a-InGaZnO (In:Ga:Zn = 1:2:1), O atom (neighbours Ga at 1.87 Å (which has 3 O), Zn at 1.96 Å (4 O), Zn at 2.08 Å (4 O), In at 2.18 Å (6 O); 2.85 Å from the defect) at an O vacancy (charge +1; the missing O was bonded to 3 Ga; nearest metals Ga at 1.8 Å, Ga at 1.9 Å, Ga at 2.1 Å, Zn at 2.7 Å and Ga at 3.6 Å) / LAK on r2SCAN geometries (remark: a learned potential made the glass; this form is never the stable one in HSE06) / site-projected s spin magnetisation (PAW sphere): 0.007 electrons / p contribution to the atom's net spin in its projector augmented-wave (PAW) sphere: 0.059 electrons
amorphous In-Zn oxide (In:Zn = 1:3), O atom (neighbours Zn at 1.91 Å (which has 4 O), Zn at 1.92 Å (3 O), Zn at 2.12 Å (5 O), Zn at 2.15 Å (5 O); 3.43 Å from the defect) at an O vacancy (charge +1; the missing O was bonded to 1 In and 3 Zn; nearest metals Zn at 1.9 Å, Zn at 2.0 Å, Zn at 2.4 Å, In at 2.6 Å and Zn at 3.1 Å) / HSE06 on r2SCAN geometries (remark: a learned potential made the glass; it may ionize in a larger cell; this form is never the stable one in HSE06) / site-projected s spin magnetisation (PAW sphere): 0.003 electrons / p contribution to the atom's net spin in its projector augmented-wave (PAW) sphere: 0.028 electrons
amorphous Ga-Zn-O with Ga:Zn = 5:1, O atom (neighbours Ga at 1.89 Å (which has 3 O), Ga at 1.96 Å (4 O), Ga at 2.06 Å (4 O), Zn at 2.19 Å (5 O); 5.29 Å from the defect) at an O vacancy holding one H (charge 0; as H on metal; the missing O was bonded to 2 Ga and 2 Zn; nearest metals Zn at 1.8 Å, Ga at 1.9 Å, Zn at 2.2 Å, Ga at 2.3 Å and Ga at 3.2 Å) / HSE06 on r2SCAN geometries (remark: a learned potential made the glass; this form is never the stable one in HSE06) / site-projected s spin magnetisation (PAW sphere): 0.006 electrons / p contribution to the atom's net spin in its projector augmented-wave (PAW) sphere: 0.064 electrons
low-density a-InGaZnO4 (ρ = 4.75 g/cm³), O atom (neighbours In at 2.07 Å (which has 5 O), In at 2.09 Å (4 O), In at 2.17 Å (5 O); 2.3 Å from the defect) at an O vacancy (charge +1; the missing O was bonded to 3 In; nearest metals In at 1.8 Å, In at 2.0 Å, In at 2.2 Å, Zn at 3.2 Å and Zn at 3.4 Å) / LAK on r2SCAN geometries (remark: a learned potential made the glass; this form is never the stable one in HSE06) / site-projected s spin magnetisation (PAW sphere): 0.005 electrons / p contribution to the atom's net spin in its projector augmented-wave (PAW) sphere: 0.080 electrons
a-InGaZnO (In:Ga:Zn = 2:1:1), Zn atom (neighbours O at 1.97, 2.01, 2.03 and 2.18 Å; nearest metal Ga at 2.98 Å; 2.59 Å from the defect) at interstitial H (charge 0; as H on metal; nearest metals Ga at 1.9 Å, Zn at 2.6 Å, Ga at 2.7 Å, Ga at 2.8 Å and In at 2.9 Å) / LAK on r2SCAN geometries (remark: a learned potential made the glass; this form is never the stable one in HSE06) / site-projected s spin magnetisation (PAW sphere): -0.002 electrons / p contribution to the atom's net spin in its projector augmented-wave (PAW) sphere: -0.003 electrons / spin-up minus spin-down d occupation in the atom's PAW sphere: 0.001 electrons
amorphous Ga-Zn-O with Ga:Zn = 2:1, O atom (neighbours Ga at 1.81 Å (which has 4 O), Zn at 1.88 Å (4 O), Ga at 1.88 Å (3 O); 2.51 Å from the defect) at an O vacancy holding one H (charge 0; as H on metal; the missing O was bonded to 2 Ga and 2 Zn; nearest metals Ga at 1.9 Å, Zn at 2.1 Å, Ga at 2.1 Å, Zn at 3.2 Å and Ga at 3.2 Å) / LAK on r2SCAN geometries (remark: a learned potential made the glass; this form is never the stable one in HSE06) / site-projected s spin magnetisation (PAW sphere): 0.003 electrons / p contribution to the atom's net spin in its projector augmented-wave (PAW) sphere: 0.035 electrons
amorphous In-Zn oxide (In:Zn = 1:1), H atom (neighbours Zn at 1.71 Å (which has 4 O), In at 2.09 Å (5 O); nearest O at 2.23 and 2.47 Å) with the most spin in its sphere at interstitial H (charge 0; as H on metal; nearest metals Zn at 1.7 Å, In at 2.1 Å, Zn at 2.4 Å, Zn at 2.9 Å and In at 3.0 Å) / HSE06 on r2SCAN geometries (remark: a learned potential made the glass; the structure isn't a minimum in HSE06; this form is never the stable one in HSE06) / site-projected s spin magnetisation (PAW sphere): 0.226 electrons
a-InGaZnO (In:Ga:Zn = 5:1:6), O atom (neighbours In at 2.09 Å (which has 6 O), In at 2.14 Å (4 O), In at 2.19 Å (6 O), In at 2.38 Å (6 O); 3.1 Å from the defect) at an O vacancy (charge +1; the missing O was bonded to 4 In; nearest metals In at 1.7 Å, In at 2.2 Å, In at 2.3 Å, In at 2.4 Å and Zn at 3.7 Å) / r2SCAN meta-GGA (remark: a learned potential made the glass; it may ionize in a larger cell; this form is never the stable one in HSE06) / site-projected s spin magnetisation (PAW sphere): 0.005 electrons / p contribution to the atom's net spin in its projector augmented-wave (PAW) sphere: 0.031 electrons
a-InGaZnO (In:Ga:Zn = 3:2:1), In atom (neighbours O at 2.15, 2.19, 2.21 and 2.24 Å; nearest metal Ga at 3.12 Å; 2.0 Å from the defect) with the most spin in its sphere at an O vacancy holding one H (charge 0; as H on metal; the missing O was bonded to 1 In, 1 Ga and 1 Zn; nearest metals Ga at 1.9 Å, In at 2.0 Å, Zn at 2.3 Å, In at 2.8 Å and Ga at 3.0 Å) / HSE06 on r2SCAN geometries (remark: a learned potential made the glass; it may ionize in a larger cell; this form is never the stable one in HSE06) / site-projected s spin magnetisation (PAW sphere): 0.174 electrons / p contribution to the atom's net spin in its projector augmented-wave (PAW) sphere: 0.074 electrons / spin-up minus spin-down d occupation in the atom's PAW sphere: 0.005 electrons
amorphous In-Ga-O with In:Ga = 1:5, O atom (neighbours Ga at 1.77 Å (which has 3 O), Ga at 1.79 Å (4 O); 3.15 Å from the defect) at an O vacancy (charge +1; the missing O was bonded to 1 In and 2 Ga; nearest metals Ga at 1.5 Å, Ga at 2.0 Å, In at 2.5 Å, Ga at 3.3 Å and Ga at 3.6 Å) / LAK on r2SCAN geometries (remark: a learned potential made the glass; this form is never the stable one in HSE06) / site-projected s spin magnetisation (PAW sphere): 0.003 electrons / p contribution to the atom's net spin in its projector augmented-wave (PAW) sphere: 0.058 electrons
a-InGaZnO (In:Ga:Zn = 1:4:1), O atom (neighbours Ga at 1.82 Å (which has 4 O), Ga at 1.89 Å (4 O), In at 2.31 Å (4 O); 2.71 Å from the defect) at an O vacancy (charge +1; the missing O was bonded to 1 In and 2 Ga; nearest metals In at 1.2 Å, Ga at 2.6 Å, Ga at 3.1 Å, Ga at 3.3 Å and Zn at 3.4 Å) / r2SCAN meta-GGA (remark: a learned potential made the glass; this form is never the stable one in HSE06) / site-projected s spin magnetisation (PAW sphere): 0.011 electrons / p contribution to the atom's net spin in its projector augmented-wave (PAW) sphere: 0.057 electrons
amorphous In-Ga-O with In:Ga = 1:1, Ga atom (neighbours O at 1.80, 1.85 and 1.86 Å; nearest metal In at 2.95 Å; 1.65 Å from the defect) with the most spin in its sphere at an O vacancy (charge +1; the missing O was bonded to 2 In and 1 Ga; nearest metals Ga at 1.7 Å, In at 1.9 Å, In at 2.7 Å, Ga at 3.1 Å and Ga at 3.2 Å) / HSE06 on r2SCAN geometries (remark: a learned potential made the glass; this form is never the stable one in HSE06) / site-projected s spin magnetisation (PAW sphere): 0.071 electrons / p contribution to the atom's net spin in its projector augmented-wave (PAW) sphere: 0.096 electrons / spin-up minus spin-down d occupation in the atom's PAW sphere: 0.012 electrons
a-InGaZnO (In:Ga:Zn = 1:1:2), O atom (neighbours Ga at 1.93 Å (which has 3 O), Zn at 2.03 Å (4 O), In at 2.19 Å (5 O), In at 2.33 Å (7 O); 2.81 Å from the defect) at an O vacancy (charge +1; the missing O was bonded to 1 In, 1 Ga and 1 Zn; nearest metals Ga at 1.6 Å, In at 2.0 Å, Zn at 2.4 Å, Zn at 3.2 Å and Zn at 3.3 Å) / HSE06 on r2SCAN geometries (remark: a learned potential made the glass; this form is never the stable one in HSE06) / site-projected s spin magnetisation (PAW sphere): 0.006 electrons / p contribution to the atom's net spin in its projector augmented-wave (PAW) sphere: 0.049 electrons
amorphous In-Ga-O with In:Ga = 2:1, O atom (neighbours Ga at 1.84 Å (which has 3 O), Ga at 1.85 Å (4 O), In at 2.23 Å (5 O); 2.95 Å from the defect) at an O vacancy (charge +1; the missing O was bonded to 1 In and 2 Ga; nearest metals Ga at 1.8 Å, Ga at 2.1 Å, In at 2.3 Å, In at 3.1 Å and In at 3.5 Å) / r2SCAN meta-GGA (remark: a learned potential made the glass; it may ionize in a larger cell; this form is never the stable one in HSE06) / site-projected s spin magnetisation (PAW sphere): 0.005 electrons / p contribution to the atom's net spin in its projector augmented-wave (PAW) sphere: 0.043 electrons
amorphous Ga-Zn-O with Ga:Zn = 1:1, Ga atom (neighbours O at 1.85, 1.90 and 1.92 Å; H at 1.57 Å; nearest metal Ga at 2.94 Å; 1.57 Å from the defect) at an O vacancy holding one H (charge 0; as H on metal; the missing O was bonded to 1 Ga and 3 Zn; nearest metals Ga at 1.9 Å, Zn at 2.4 Å, Zn at 2.6 Å, Ga at 2.8 Å and Zn at 2.9 Å) / r2SCAN meta-GGA (remark: a learned potential made the glass; this form is never the stable one in HSE06) / site-projected s spin magnetisation (PAW sphere): 0.003 electrons / p contribution to the atom's net spin in its projector augmented-wave (PAW) sphere: 0.006 electrons / spin-up minus spin-down d occupation in the atom's PAW sphere: 0.000 electrons
a-InGaZnO (In:Ga:Zn = 4:1:1), In atom (neighbours O at 2.06, 2.07, 2.12 and 2.22 Å; nearest metal Ga at 2.98 Å; 1.81 Å from the defect) with the most spin in its sphere at an O vacancy (charge +1; the missing O was bonded to 4 In; nearest metals In at 1.8 Å, In at 2.1 Å, In at 2.2 Å, In at 2.6 Å and In at 3.6 Å) / r2SCAN meta-GGA (remark: a learned potential made the glass; this form is never the stable one in HSE06) / site-projected s spin magnetisation (PAW sphere): 0.062 electrons / p contribution to the atom's net spin in its projector augmented-wave (PAW) sphere: 0.057 electrons / spin-up minus spin-down d occupation in the atom's PAW sphere: 0.010 electrons
amorphous In-Ga-Zn oxide (In:Ga:Zn = 1:3:2), O atom (neighbours Ga at 1.89 Å (which has 3 O), Ga at 1.91 Å (4 O), Zn at 2.07 Å (4 O), In at 2.48 Å (6 O); 3.22 Å from the defect) at an O vacancy (charge +1; the missing O was bonded to 2 Ga and 1 Zn; nearest metals Ga at 1.7 Å, Zn at 2.9 Å, Ga at 3.0 Å, Ga at 3.1 Å and Ga at 3.3 Å) / LAK on r2SCAN geometries (remark: a learned potential made the glass; this form is never the stable one in HSE06) / site-projected s spin magnetisation (PAW sphere): 0.006 electrons / p contribution to the atom's net spin in its projector augmented-wave (PAW) sphere: 0.049 electrons
a-InGaZnO (In:Ga:Zn = 2:3:1), Ga atom (neighbours O at 1.81, 1.86, 1.86 and 1.88 Å; nearest metal In at 3.02 Å; 4.84 Å from the defect) at an O vacancy holding two H (charge +1; as H2; the missing O was bonded to 1 In, 2 Ga and 1 Zn; nearest metals Ga at 2.1 Å, Ga at 2.3 Å, In at 2.4 Å, Zn at 2.8 Å and Ga at 3.4 Å) / HSE06 on r2SCAN geometries (remark: a learned potential made the glass; this form is never the stable one in HSE06) / site-projected s spin magnetisation (PAW sphere): 0.004 electrons / p contribution to the atom's net spin in its projector augmented-wave (PAW) sphere: 0.005 electrons / spin-up minus spin-down d occupation in the atom's PAW sphere: 0.001 electrons
a-InGaZnO (In:Ga:Zn = 10:1:1), O atom (neighbours In at 2.11 Å (which has 3 O), In at 2.19 Å (6 O), In at 2.21 Å (6 O), In at 2.33 Å (6 O); 3.4 Å from the defect) at an O vacancy (charge +1; the missing O was bonded to 3 In and 1 Zn; nearest metals In at 2.2 Å, In at 2.2 Å, Zn at 2.7 Å, In at 2.8 Å and Zn at 3.7 Å) / HSE06 on r2SCAN geometries (remark: a learned potential made the glass; this form is never the stable one in HSE06) / site-projected s spin magnetisation (PAW sphere): 0.005 electrons / p contribution to the atom's net spin in its projector augmented-wave (PAW) sphere: 0.051 electrons
a-InGaZnO (In:Ga:Zn = 2:1:2), Ga atom (neighbours O at 1.79, 1.86, 1.91 and 1.93 Å; nearest metal Zn at 2.88 Å; 3.27 Å from the defect) at interstitial H (charge 0; as H on metal; nearest metals Zn at 1.7 Å, Zn at 2.0 Å, In at 3.1 Å, Ga at 3.1 Å and Zn at 3.3 Å) / r2SCAN meta-GGA (remark: a learned potential made the glass; the structure isn't a minimum in HSE06; this form is never the stable one in HSE06) / site-projected s spin magnetisation (PAW sphere): -0.002 electrons / p contribution to the atom's net spin in its projector augmented-wave (PAW) sphere: -0.002 electrons / spin-up minus spin-down d occupation in the atom's PAW sphere: 0.001 electrons
amorphous In-Zn-O with In:Zn = 2:1, In atom (neighbours O at 2.08, 2.08, 2.12, 2.14 and 2.18 Å; nearest metal Zn at 3.09 Å; 4.63 Å from the defect) at an O vacancy (charge +1; the missing O was bonded to 3 In; nearest metals In at 2.0 Å, In at 2.1 Å, In at 2.9 Å, In at 3.2 Å and In at 3.7 Å) / r2SCAN meta-GGA (remark: a learned potential made the glass; it may ionize in a larger cell; this form is never the stable one in HSE06) / site-projected s spin magnetisation (PAW sphere): 0.004 electrons / p contribution to the atom's net spin in its projector augmented-wave (PAW) sphere: 0.002 electrons / spin-up minus spin-down d occupation in the atom's PAW sphere: 0.000 electrons
a-InGaZnO (In:Ga:Zn = 1:3:6), In atom (neighbours O at 2.06, 2.11, 2.13, 2.18 and 2.22 Å; nearest metal Zn at 2.99 Å; 3.53 Å from the defect) at an O vacancy (charge +1; the missing O was bonded to 3 In and 1 Zn; nearest metals In at 2.3 Å, Zn at 2.5 Å, In at 2.5 Å, In at 2.6 Å and In at 3.0 Å) / HSE06 on r2SCAN geometries (remark: a learned potential made the glass; it may ionize in a larger cell; this form is never the stable one in HSE06) / site-projected s spin magnetisation (PAW sphere): 0.004 electrons / p contribution to the atom's net spin in its projector augmented-wave (PAW) sphere: 0.000 electrons / spin-up minus spin-down d occupation in the atom's PAW sphere: 0.000 electrons
a-InGaZnO (In:Ga:Zn = 5:1:3), In atom (neighbours O at 2.05, 2.13, 2.13, 2.14 and 2.33 Å; nearest metal Zn at 2.89 Å; 2.25 Å from the defect) at an O vacancy (charge +1; the missing O was bonded to 3 In and 1 Zn; nearest metals Zn at 1.9 Å, In at 2.1 Å, In at 2.2 Å, In at 2.8 Å and Zn at 3.0 Å) / LAK on r2SCAN geometries (remark: a learned potential made the glass; it may ionize in a larger cell; this form is never the stable one in HSE06) / site-projected s spin magnetisation (PAW sphere): 0.004 electrons / p contribution to the atom's net spin in its projector augmented-wave (PAW) sphere: 0.000 electrons / spin-up minus spin-down d occupation in the atom's PAW sphere: 0.002 electrons
amorphous form of Ga2O3, Ga atom (neighbours O at 1.81, 1.90, 1.92 and 2.03 Å; nearest metal Ga at 2.84 Å; 2.18 Å from the defect) at an O vacancy holding one H (charge 0; as H on metal; the missing O was bonded to 2 Ga; nearest metals Ga at 1.2 Å, Ga at 2.2 Å, Ga at 3.2 Å, Ga at 3.5 Å and Ga at 3.5 Å) / HSE06 on r2SCAN geometries (remark: a learned potential made the glass; this form is never the stable one in HSE06) / site-projected s spin magnetisation (PAW sphere): 0.010 electrons / p contribution to the atom's net spin in its projector augmented-wave (PAW) sphere: 0.016 electrons / spin-up minus spin-down d occupation in the atom's PAW sphere: 0.008 electrons
a-InGaZnO (In:Ga:Zn = 1:1:4), O atom (neighbours Zn at 1.91 Å (which has 4 O), Zn at 1.94 Å (4 O), Zn at 1.95 Å (3 O), Zn at 2.09 Å (4 O); 3.51 Å from the defect) at an O vacancy (charge +1; the missing O was bonded to 4 Zn; nearest metals Zn at 1.9 Å, Zn at 2.1 Å, Zn at 2.3 Å, Zn at 3.1 Å and In at 3.5 Å) / r2SCAN meta-GGA (remark: a learned potential made the glass; this form is never the stable one in HSE06) / site-projected s spin magnetisation (PAW sphere): 0.004 electrons / p contribution to the atom's net spin in its projector augmented-wave (PAW) sphere: 0.040 electrons
a-InGaZnO (In:Ga:Zn = 4:2:3), In atom (neighbours O at 2.06, 2.16, 2.18 and 2.29 Å; nearest metal Zn at 3.00 Å; 2.11 Å from the defect) with the most spin in its sphere at an O vacancy (charge +1; the missing O was bonded to 3 In and 1 Zn; nearest metals Zn at 2.0 Å, In at 2.1 Å, In at 2.6 Å, In at 3.1 Å and Zn at 3.6 Å) / HSE06 on r2SCAN geometries (remark: a learned potential made the glass; it may ionize in a larger cell; this form is never the stable one in HSE06) / site-projected s spin magnetisation (PAW sphere): 0.102 electrons / p contribution to the atom's net spin in its projector augmented-wave (PAW) sphere: 0.044 electrons / spin-up minus spin-down d occupation in the atom's PAW sphere: 0.010 electrons
amorphous In-Zn-O with In:Zn = 5:1, In atom (neighbours O at 2.03, 2.04, 2.15 and 2.17 Å; nearest metal In at 3.07 Å; 2.57 Å from the defect) at an O vacancy (charge +1; the missing O was bonded to 2 In and 1 Zn; nearest metals In at 1.6 Å, Zn at 2.1 Å, In at 2.5 Å, In at 2.6 Å and Zn at 2.7 Å) / LAK on r2SCAN geometries (remark: a learned potential made the glass; it may ionize in a larger cell; this form is never the stable one in HSE06) / site-projected s spin magnetisation (PAW sphere): 0.010 electrons / p contribution to the atom's net spin in its projector augmented-wave (PAW) sphere: 0.008 electrons / spin-up minus spin-down d occupation in the atom's PAW sphere: 0.005 electrons
a-InGaZnO (In:Ga:Zn = 3:1:2), O atom (neighbours Zn at 1.84 Å (which has 3 O), Zn at 1.97 Å (4 O), In at 2.00 Å (4 O); 3.33 Å from the defect) at an O vacancy (charge +1; the missing O was bonded to 1 In, 1 Ga and 2 Zn; nearest metals In at 1.8 Å, Zn at 2.2 Å, Zn at 2.6 Å, Ga at 3.0 Å and Ga at 3.6 Å) / LAK on r2SCAN geometries (remark: a learned potential made the glass; this form is never the stable one in HSE06) / site-projected s spin magnetisation (PAW sphere): 0.003 electrons / p contribution to the atom's net spin in its projector augmented-wave (PAW) sphere: 0.050 electrons